Simulation summary

HSE run on bixbyite In2O3 in Ia-3, Tc on In's site, on the In site with 6 O neighbours at a mean 2.19 Å, net spin 2 μB at charge +2 and 3 μB at charge +1, in a metastable form at charge +1 finished: generalised configuration coordinate offset ΔQ between the +2 and +1 charge states = 2.31 amu^½ Å, maximum ionic displacement between the +2 and +1 charge states = 0.18 Å
HISS run on elemental silicon, O–Pt complex (O(i)–Pt(Si)), spin magnetic moments of 1 and 0 μB in charge states +1 and 0, respectively finished: generalised configuration coordinate offset ΔQ between the +1 and 0 charge states = 1.74 amu^½ Å, maximum ionic displacement between the +1 and 0 charge states = 0.10 Å
DD-r²SCAN run on hafnium zirconate in Pc, #7, Ag at the Hf position, total magnetic moment 2 μB for q = +1 and 1 μB for q = 0, metastable configuration at q = 0 (remark: the same atoms are lower as another defect) finished: generalised configuration coordinate offset ΔQ between the +1 and 0 charge states = 2.95 amu^½ Å, maximum ionic displacement between the +1 and 0 charge states = 0.15 Å
HISS run on zircon-type hafnium(IV) silicate, antisite Si on the Hf sublattice, spin magnetic moments of 2 and 1 μB in charge states +2 and +1, respectively (remark: the same atoms are lower as another defect) finished: generalised configuration coordinate offset ΔQ between the +2 and +1 charge states = 2.83 amu^½ Å, maximum ionic displacement between the +2 and +1 charge states = 0.15 Å
r²SCAN run on C in Fd-3m, Ti on C's site, net spin 0 μB at charge 0 and 1 μB at charge -1 finished: generalised configuration coordinate offset ΔQ between the 0 and -1 charge states = 3.64 amu^½ Å, maximum ionic displacement between the 0 and -1 charge states = 0.48 Å
HISS run on rutile SnO2 in P42/mnm, Os on Sn's site, net spin 0 μB at charge +2 and 1 μB at charge +1, in a metastable form at charge +1 (remark: a lower electronic state was found) finished: generalised configuration coordinate offset ΔQ between the +2 and +1 charge states = 1.91 amu^½ Å, maximum ionic displacement between the +2 and +1 charge states = 0.11 Å
HSE run on N on O's site near the interface of amorphous Al2O3 on amorphous InGaZn4O7, 6.4 Å into the amorphous InGaZn4O7 from interface 1, at a site bonded to 1 Ga + 1 In + 2 Zn (remark: one site in one model; a metastable level; the glass itself may hold the carrier; a nearby site is lower; a lower state of another sort isn't counted; includes a wider rearrangement of the stack; not converged with the cell's size; this method missed its lab check; includes rebonding) finished: mass-weighted structural difference between the equilibrium geometries in charge states +5 and +4 = 13.3 amu^½ Å
HISS run on zinc telluride, Sc at the Zn position, spin magnetic moments of 0 and 1 μB in charge states +1 and 0, respectively finished: generalised configuration coordinate offset ΔQ between the +1 and 0 charge states = 2.37 amu^½ Å, maximum ionic displacement between the +1 and 0 charge states = 0.07 Å
HISS run on monoclinic hafnium(IV) oxide, W–Si complex (W(Hf)–Si(Hf)), total magnetic moment 1 μB for q = -1 and 2 μB for q = -2, metastable configuration at q = -1 (remark: may be a broken-symmetry spin state) finished: generalised configuration coordinate offset ΔQ between the -1 and -2 charge states = 3.63 amu^½ Å, maximum ionic displacement between the -1 and -2 charge states = 0.35 Å
HISS run on 4H-SiC in P63mc, vanadium (V, which isn't a vacancy) on Si's site next to interstitial H, on the quasi-cubic site of Si, net spin 0 μB at charge +2 and 1 μB at charge +1 finished: generalised configuration coordinate offset ΔQ between the +2 and +1 charge states = 1.29 amu^½ Å, maximum ionic displacement between the +2 and +1 charge states = 0.20 Å
HSE run on β-trisilicon tetranitride, vacancy–B complex (V(N)–B(Si)), 3-coordinate N site, mean N–Si bond length 1.73 Å, spin-only moments 0 μB (charge +2) and 1 μB (charge +1) (remark: one charge is never the lowest (negative U)) finished: generalised configuration coordinate offset ΔQ between the +2 and +1 charge states = 4.18 amu^½ Å, maximum ionic displacement between the +2 and +1 charge states = 0.53 Å
DD-r²SCAN run on hexagonal boron nitride, O at the N position, spin magnetic moments of 0 and 1 μB in charge states +1 and 0, respectively finished: generalised configuration coordinate offset ΔQ between the +1 and 0 charge states = 2.02 amu^½ Å, maximum ionic displacement between the +1 and 0 charge states = 0.37 Å